ordered Ti0.5Hf0.5Si2 in F222 | DFT (PBEsol) | DOS within ~0.2 eV of EF: 0.339 states/eV per atom
Sr2TiRuO6 in P4/mmm, at 4.5 GPa | AM05 | DOS within ~0.2 eV of EF: 0.376 states/eV per atom | spin polarisation of the electronic states near the Fermi level: 6.85 % | maximum atom-resolved spin moment: 0.130 μ_B
NiSe, 2D form, +4% biaxial strain in its plane | DFT (PBEsol) | DOS within ~0.2 eV of EF: 1.089 states/eV per atom | E_strain: 11.85 meV/atom | mean normal membrane stress (tension positive): 1.532 N/m
NbWTe4 in P-6m2, +1% biaxial strain in the (0001) plane | DFT (PBEsol) | DOS within ~0.2 eV of EF: 0.558 states/eV per atom